Hf6SnBi2 (P-62m) by r2SCAN -> density of states N(E) averaged over approximately E_F ± 0.2 eV 0.360 states/eV per atom, polycrystalline shear modulus in the Voigt-Reuss-Hill approximation 38.43 GPa, polycrystalline Young's modulus (Hill) 103.8 GPa, C11 170.5 GPa, C12 112.1 GPa, C13 81.40 GPa
Ge1 Se1 (#194), at p = 1 GPa by rMS-RPBEl -> density of states N(E) averaged over approximately E_F ± 0.2 eV 0.149 states/eV per atom
Pt5 Zn1 (#123) by PBEsol -> density of states N(E) averaged over approximately E_F ± 0.2 eV 1.257 states/eV per atom
W2Co3Ag3 (Amm2) by MS1 -> density of states N(E) averaged over approximately E_F ± 0.2 eV 0.962 states/eV per atom
Ir1 Ti2 (#140) by r2SCAN -> density of states N(E) averaged over approximately E_F ± 0.2 eV 1.076 states/eV per atom
V6O (P-31m) by r2SCAN -> density of states N(E) averaged over approximately E_F ± 0.2 eV 1.352 states/eV per atom
CrRh4NiAl2 (P4/mmm) by PBEsol -> density of states N(E) averaged over approximately E_F ± 0.2 eV 1.143 states/eV per atom, spin polarization near the Fermi level -13.81 %, largest atomic spin magnetic moment 2.232 Bohr magnetons
Ag3 Ba2 Sn4 Zn1 (#115) by BEEF-vdW -> density of states N(E) averaged over approximately E_F ± 0.2 eV 0.467 states/eV per atom
Ga1 Ge1 Mn6 (#123), -2% (100) biaxial strain by r2SCAN -> density of states N(E) averaged over approximately E_F ± 0.2 eV 0.594 states/eV per atom, spin polarization near the Fermi level -22.04 %, largest atomic spin magnetic moment 3.759 Bohr magnetons, energy relative to the unstrained structure 5.455 meV atom⁻¹, avg. in-plane stress (+ = tension) -3.474 GPa
Al4 Ni1 Ru2 Ti1 (#99) by mTASK -> density of states N(E) averaged over approximately E_F ± 0.2 eV 0.474 states/eV per atom
Ga5 Ni2 Rh1 Ru2 (#166) by OFR2 -> density of states N(E) averaged over approximately E_F ± 0.2 eV 0.412 states/eV per atom
Pt5 Sb1 Sc1 (#123), at p = 4.5 GPa by LDA -> density of states N(E) averaged over approximately E_F ± 0.2 eV 0.160 states/eV per atom
Sb3S4 (C2/m) by r²SCAN+rVV10 -> density of states N(E) averaged over approximately E_F ± 0.2 eV 0.153 states/eV per atom
Ag2 Cu4 In2 Pd1 (#12) by r2SCAN -> density of states N(E) averaged over approximately E_F ± 0.2 eV 0.319 states/eV per atom
Mo3 Nb3 W2 (#71), +1% (001) biaxial strain by r2SCAN -> density of states N(E) averaged over approximately E_F ± 0.2 eV 0.452 states/eV per atom, energy relative to the unstrained structure 4.085 meV atom⁻¹, avg. in-plane stress (+ = tension) 3.808 GPa
Au2 P1 Se1 (#166) by HISS -> density of states N(E) averaged over approximately E_F ± 0.2 eV 0.348 states/eV per atom, average Fermi velocity 9.024 10⁵ m/s
As1 Ni1 Zn1 (#216) by AM05 -> density of states N(E) averaged over approximately E_F ± 0.2 eV 0.404 states/eV per atom, average Fermi velocity 7.108 10⁵ m/s
Mo1 Pt1 Rh2 (#25), under uniaxial strain of +0.75% in the [010] direction by PBEsol -> density of states N(E) averaged over approximately E_F ± 0.2 eV 1.049 states/eV per atom, average Fermi velocity 3.558 10⁵ m/s, energy relative to the unstrained structure 1.025 meV atom⁻¹, longitudinal stress in uniaxial tension (+) or compression (−) 2.921 GPa
Ta5 W2 (#166) by r2SCAN -> density of states N(E) averaged over approximately E_F ± 0.2 eV 0.904 states/eV per atom
B4 Cr1 W3 (#44), +1.5% strain along [100], no Poisson relaxation by MS-B86bl -> density of states N(E) averaged over approximately E_F ± 0.2 eV 0.407 states/eV per atom
As3 Ba2 Pd4 Sb1 (#115) by HSE06 -> density of states N(E) averaged over approximately E_F ± 0.2 eV 0.461 states/eV per atom
As2 Cu2 Y1 (#164) by PBEsol -> density of states N(E) averaged over approximately E_F ± 0.2 eV 0.433 states/eV per atom
C2 Ru1 U2 (#139) by r2SCAN -> density of states N(E) averaged over approximately E_F ± 0.2 eV 0.735 states/eV per atom, spin polarization near the Fermi level 57.42 %, largest atomic spin magnetic moment 0.914 Bohr magnetons
Ca1 Li1 Sb2 (#139), in the unit cell of CaMgSb2 by HSE06 -> density of states N(E) averaged over approximately E_F ± 0.2 eV 0.458 states/eV per atom
Pt2 Si3 (#194) by AM05 -> density of states N(E) averaged over approximately E_F ± 0.2 eV 0.285 states/eV per atom
Fe1 Mo1 Se6 Sr2 (#225) by PBEsol -> density of states N(E) averaged over approximately E_F ± 0.2 eV 0.901 states/eV per atom, spin polarization near the Fermi level -3.57 %
Ag2 Sn5 (#12), in the unit cell of Ag2In5 by r2SCAN (remark: doubtful) -> density of states N(E) averaged over approximately E_F ± 0.2 eV 0.395 states/eV per atom
TiFeRhGe (F-43m) by PBEsol -> density of states N(E) averaged over approximately E_F ± 0.2 eV 0.553 states/eV per atom, average Fermi velocity 2.088 10⁵ m/s, spin polarization near the Fermi level 96.95 %, polycrystalline shear modulus in the Voigt-Reuss-Hill approximation 29.39 GPa, polycrystalline Young's modulus (Hill) 84.38 GPa, C11 220.6 GPa
Mn2Pt3Ni5 (P4/mmm) by PBEsol -> density of states N(E) averaged over approximately E_F ± 0.2 eV 1.340 states/eV per atom, spin polarization near the Fermi level -8.51 %, largest atomic spin magnetic moment 3.274 Bohr magnetons
Co1 Ir1 Lu2 (#123), at p = 10 GPa by r2SCAN -> density of states N(E) averaged over approximately E_F ± 0.2 eV 0.328 states/eV per atom, average Fermi velocity 6.626 10⁵ m/s, spin polarization near the Fermi level 9.34 %, largest atomic spin magnetic moment 1.200 Bohr magnetons
Mn2 Ni1 Sn1 (#123) by HISS (remark: doubtful: it relaxed to a cell whose proportions differ from the given one's by over 8%) -> density of states N(E) averaged over approximately E_F ± 0.2 eV 0.236 states/eV per atom, spin polarization near the Fermi level 4.14 %, largest atomic spin magnetic moment 4.487 Bohr magnetons
Bi2 Ca1 Tl2 (#194) by WC -> density of states N(E) averaged over approximately E_F ± 0.2 eV 0.305 states/eV per atom